DFT results

FeIr2 (space group P-3m1) by DFT-r2SCAN => ⟨q_Bader⟩(Fe) 0.62 e, ⟨q_Bader⟩(Ir) -0.31 e
GaAlTe2 (space group P-6m2) by r²SCAN+rVV10 => ⟨q_Bader⟩(Ga) 0.49 e, ⟨q_Bader⟩(Te) -0.92 e
Y2IrSn2 (space group C2/m) by DFT-r2SCAN => ⟨q_Bader⟩(Y) 1.66 e, ⟨q_Bader⟩(Ir) -1.92 e, ⟨q_Bader⟩(Sn) -0.70 e
YMg₂Sn (space group P4/mmm, no. 123) by DFT-r2SCAN => ⟨q_Bader⟩(Y) 1.27 e, ⟨q_Bader⟩(Mg) 0.68 e, ⟨q_Bader⟩(Sn) -2.62 e
La₂Fe₂O₃S₂ (space group I4/mmm, no. 139) by DFT-r2SCAN => ⟨q_Bader⟩(La) 2.07 e, ⟨q_Bader⟩(Fe) 1.20 e, ⟨q_Bader⟩(O) -1.34 e, ⟨q_Bader⟩(S) -1.26 e
La₂Pt₄Zn₃In (space group P4̄m2, no. 115) by DFT-r2SCAN => ⟨q_Bader⟩(La) 1.69 e, ⟨q_Bader⟩(Pt) -1.18 e, ⟨q_Bader⟩(Zn) 0.29 e, ⟨q_Bader⟩(In) 0.50 e
Sr₂Pd₆P (space group C2/m, no. 12) by DFT-r2SCAN => ⟨q_Bader⟩(Sr) 1.35 e, ⟨q_Bader⟩(Pd) -0.42 e, ⟨q_Bader⟩(P) -0.15 e
Lu2CBr2 (space group P-3m1) by r²SCAN+rVV10 => ⟨q_Bader⟩(Lu) 1.85 e, ⟨q_Bader⟩(C) -2.29 e, ⟨q_Bader⟩(Br) -0.71 e
VNi6Rh (space group Amm2) by DFT-r2SCAN => ⟨q_Bader⟩(V) 1.16 e, ⟨q_Bader⟩(Ni) -0.11 e, ⟨q_Bader⟩(Rh) -0.53 e
CuAgZn₂ (space group P4/mmm, no. 123) by DFT-r2SCAN => ⟨q_Bader⟩(Cu) -0.21 e, ⟨q_Bader⟩(Ag) -0.25 e, ⟨q_Bader⟩(Zn) 0.23 e
K₃PaBr₆ (space group P2₁/c, no. 14) by r²SCAN+rVV10 => ⟨q_Bader⟩(K) 0.85 e, ⟨q_Bader⟩(Pa) 2.05 e, ⟨q_Bader⟩(Br) -0.77 e
Ba2CuF6 (space group I4/mmm) by DFT-r2SCAN => ⟨q_Bader⟩(Ba) 1.73 e, ⟨q_Bader⟩(Cu) 1.38 e, ⟨q_Bader⟩(F) -0.81 e
LaRh2B2C (space group I4/mmm) by DFT-r2SCAN => ⟨q_Bader⟩(La) 1.73 e, ⟨q_Bader⟩(Rh) -0.44 e, ⟨q_Bader⟩(B) 0.74 e, ⟨q_Bader⟩(C) -2.34 e
BaAgCuF₆ (space group C2, no. 5) by r²SCAN+U => ⟨q_Bader⟩(Ag) 1.25 e, ⟨q_Bader⟩(Ba) 1.77 e, ⟨q_Bader⟩(Cu) 1.42 e, ⟨q_Bader⟩(F) -0.74 e
Mn₂O₃F (space group Amm2, no. 38) by r²SCAN+U => ⟨q_Bader⟩(Mn) 1.98 e, ⟨q_Bader⟩(O) -1.08 e, ⟨q_Bader⟩(F) -0.72 e
Ni5RhIn3Sn3 (space group Pmm2) by DFT-r2SCAN => ⟨q_Bader⟩(Ni) -0.32 e, ⟨q_Bader⟩(Rh) -0.80 e, ⟨q_Bader⟩(In) 0.37 e, ⟨q_Bader⟩(Sn) 0.43 e
Li₈PdO₆ (space group R3̄, no. 148) by DFT-r2SCAN => ⟨q_Bader⟩(Li) 0.88 e, ⟨q_Bader⟩(Pd) 1.38 e, ⟨q_Bader⟩(O) -1.40 e
MoCrAs3 (space group C2/m) by DFT-r2SCAN => ⟨q_Bader⟩(Mo) 0.71 e, ⟨q_Bader⟩(Cr) 0.90 e, ⟨q_Bader⟩(As) -0.54 e
Ca₂Rh₂CuSi₃ (space group Amm2, no. 38) by DFT-r2SCAN => ⟨q_Bader⟩(Ca) 1.41 e, ⟨q_Bader⟩(Rh) -1.02 e, ⟨q_Bader⟩(Cu) -0.64 e, ⟨q_Bader⟩(Si) -0.04 e
Pd₇SbTe₂ (space group I4/mmm, no. 139) by DFT-r2SCAN => ⟨q_Bader⟩(Pd) -0.15 e, ⟨q_Bader⟩(Sb) 0.59 e, ⟨q_Bader⟩(Te) 0.22 e
Y2Mg2Pd3 (space group C2/m) by DFT-r2SCAN => ⟨q_Bader⟩(Y) 1.65 e, ⟨q_Bader⟩(Mg) 1.15 e, ⟨q_Bader⟩(Pd) -1.87 e
LaRhAs (space group P6̄m2, no. 187) by DFT-r2SCAN => ⟨q_Bader⟩(La) 1.63 e, ⟨q_Bader⟩(Rh) -0.80 e, ⟨q_Bader⟩(As) -0.83 e
CuMgGe₂O₆ (space group C2/c, no. 15) by r²SCAN+U => ⟨q_Bader⟩(Cu) 1.31 e, ⟨q_Bader⟩(Mg) 1.77 e, ⟨q_Bader⟩(Ge) 2.46 e, ⟨q_Bader⟩(O) -1.33 e
W₃MoTe₂Se₄S₂ (space group P3m1, no. 156) by r²SCAN+rVV10 => ⟨q_Bader⟩(W) 1.00 e, ⟨q_Bader⟩(Mo) 1.36 e, ⟨q_Bader⟩(Te) -0.30 e, ⟨q_Bader⟩(Se) -0.59 e, ⟨q_Bader⟩(S) -0.70 e